First-principles data

Q: What does r2SCAN+rVV10 give for Ibam Na3AgO2(110) on F-43m InP(110)?
A: The work of interfacial separation is 1.13 J/m², the minimum distance across the interface d_min is 2.07 Å and the interfacial dipole is -2.70 eV.

Task: estimate the r2SCAN+rVV10 result for P6/mmm HfB2(10-11) on F-43m CuCl(110) (remark: this method failed a lab check: work of separation).
Answer: work of interfacial separation 1.44 J/m²

Task: estimate the r2SCAN+rVV10 result for cubic BaS(100) on top of hexagonal BN(0001).
Answer: work of interfacial separation 0.332 J/m², minimum distance across the interface d_min 3.49 Å and interfacial dipole 0.222 eV

Task: estimate the r2SCAN+rVV10 result for orthorhombic SrHfO₃(010) on top of tetragonal Bi₂OS₂(001).
Answer: work of interfacial separation 1.25 J/m², minimum distance across the interface d_min 2.73 Å and interfacial dipole -0.406 eV

Task: estimate the r2SCAN+rVV10 result for hexagonal MoS₂(0001) on top of orthorhombic MgSiN₂(010).
Answer: work of interfacial separation 0.377 J/m², minimum distance across the interface d_min 2.86 Å and interfacial dipole -0.0173 eV

Q: What does r2SCAN+rVV10 give for cubic Na(100) on top of cubic NdSe(100)?
A: The work of interfacial separation is 0.584 J/m², the minimum distance across the interface d_min is 2.84 Å and the ΔΦ (Na relative to NdSe) is 0.0483 eV.

Task: estimate the r2SCAN+rVV10 result for tetragonal Mo₃B₂(100) on top of orthorhombic TiGe₂(111).
Answer: work of interfacial separation 3.64 J/m², minimum distance across the interface d_min 2.21 Å and ΔΦ (Mo₃B₂ relative to TiGe₂) -0.601 eV

Task: estimate the r2SCAN+rVV10 result for monoclinic HfS₃(001) on top of tetragonal AlInAs₂(100) [zincblende (110)].
Answer: work of interfacial separation 0.243 J/m², minimum distance across the interface d_min 3.32 Å and interfacial dipole -0.146 eV

Task: estimate the r2SCAN+rVV10 result for Ti-ended PbTiO₃(100) with a Sn(100) overlayer (remark: this method failed a lab check: a work of adhesion's change between two substrates).
Answer: work of separation (WoS) 0.580 J/m², min(W_sep, 2γ_metal) 0.584 J/m² and wetting angle 90.9 deg

Task: estimate the r2SCAN+rVV10 result for cubic ErMg(110) on top of TiSi₂(010) (Fddd), lattice match 2.
Answer: work of interfacial separation 2.54 J/m², minimum distance across the interface d_min 2.61 Å and ΔΦ (ErMg relative to TiSi₂) -0.716 eV

Q: What does r2SCAN+rVV10 give for tetragonal SnO₂(100) on top of orthorhombic PtO₂(100), lattice match 2?
A: The work of interfacial separation is 3.90 J/m², the minimum distance across the interface d_min is 1.99 Å and the interfacial dipole is -0.0311 eV.

Q: What does r2SCAN+rVV10 give for tetragonal YSi₂(001) on top of tetragonal MoSi₂(001)?
A: The work of interfacial separation is 2.21 J/m², the minimum distance across the interface d_min is 2.21 Å and the ΔΦ (YSi₂ relative to MoSi₂) is -0.00537 eV.

Task: estimate the r2SCAN+rVV10 result for orthorhombic NiGe(101) on top of trigonal ZrTe₂(0001).
Answer: work of interfacial separation 0.974 J/m², minimum distance across the interface d_min 2.57 Å and ΔΦ (NiGe relative to ZrTe₂) -0.282 eV

Task: estimate the r2SCAN+rVV10 result for tetragonal MoB(001) on top of cubic Ir(100).
Answer: work of interfacial separation 5.54 J/m², minimum distance across the interface d_min 2.02 Å and ΔΦ (MoB relative to Ir) -1.05 eV

Q: What does r2SCAN+rVV10 give for tetragonal MgF₂(100) on top of cubic SnTe(100)?
A: The work of interfacial separation is 0.317 J/m², the minimum distance across the interface d_min is 2.79 Å and the interfacial dipole is 0.218 eV.

Task: estimate the r2SCAN+rVV10 result for tetragonal Pt₃Ge(101) on top of cubic HfMo₂(111).
Answer: work of interfacial separation 5.36 J/m², minimum distance across the interface d_min 2.67 Å and ΔΦ (Pt₃Ge relative to HfMo₂) 0.570 eV